First-principles data

## isolated Ti atom on substrate-free 1H-MoSe2 single layer with a through-thickness Se divacancy, one Se atom missing from each face at the same lateral site
HSE06+rVV10 on r2SCAN+rVV10 geometries results
remark: not checked against measurements; leaving the opening costs more
through-plane migration barrier across the sheet from the landing site: 2.28 eV

## isolated Zn atom on suspended pristine graphene
r2SCAN+rVV10 results
remark: not checked against measurements
through-plane migration barrier across the sheet from the landing site: 10.41 eV

## single Ag atom on freestanding graphene with an alternating N/O-substituted divacancy of 4 rim atoms
HSE06+rVV10 on r2SCAN+rVV10 geometries results
remark: not checked against measurements
through-plane migration barrier across the sheet from the landing site: 1.40 eV

## lone Ir atom on a free-standing graphene sheet with a 555777-type double vacancy
RPBE on r2SCAN+rVV10 geometries results
remark: not checked against measurements
through-plane migration barrier across the sheet from the landing site: 2.07 eV

## In single atom on a free-standing 1H-WSe2 monolayer with a single O-for-Se substitution in the top Se layer
RPBE on r2SCAN+rVV10 geometries results
remark: not checked against measurements
activation energy for passing through the sheet from above, starting from the landing site: 5.96 eV
bottom-to-top penetration barrier (Eb) from the as-landed adsorbed state: 5.70 eV

## Au single atom on pristine 1H-phase NbS2 monolayer, free-standing
RPBE on rev-vdW-DF2 geometries results
remark: not checked against measurements
through-plane migration barrier across the sheet from the landing site: 2.93 eV

## one Pt atom on free-standing monolayer 1T-HfSe2 with two Se vacancies, one in each face and as close as they can be
r2SCAN+rVV10 results
remark: not checked against measurements; may not be converged; the empty opening is metastable; leaving the opening costs more
through-plane migration barrier across the sheet from the landing site: 0.97 eV

## one Ru atom on free-standing monolayer 1T-PtSe2 with two Se vacancies, one in each face and as close as they can be
RPBE on r2SCAN+rVV10 geometries results
remark: not checked against measurements; leaving the opening costs more
through-plane migration barrier across the sheet from the landing site: 0.98 eV

## single Rh atom on free-standing ML 1T-PtS2 with a top-bottom S vacancy pair at the shortest possible separation
r2SCAN+rVV10 results
remark: not checked against measurements; the empty opening is metastable
through-plane migration barrier across the sheet from the landing site: 1.90 eV

## one Al atom on free-standing monolayer h-BN with a four-atom hole (one N and its three neighbours) whose 6 rim atoms are replaced by O
r2SCAN+rVV10 results
remark: not checked against measurements
through-plane migration barrier across the sheet from the landing site: 0.58 eV

## single Mg atom on unsupported monolayer hexagonal BN with a six-atom ring hole passivated by 6 H, one per rim atom
RPBE on r2SCAN+rVV10 geometries results
remark: not checked against measurements
through-plane migration barrier across the sheet from the landing site: 1.86 eV

## one Rh atom on a substrate-free 1H-WS2 single layer with an isolated S vacancy in the upper atomic plane of S
RPBE on r2SCAN+rVV10 geometries results
remark: not checked against measurements
activation energy for passing through the sheet from above, starting from the landing site: 5.74 eV
bottom-to-top penetration barrier (Eb) from the as-landed adsorbed state: 3.95 eV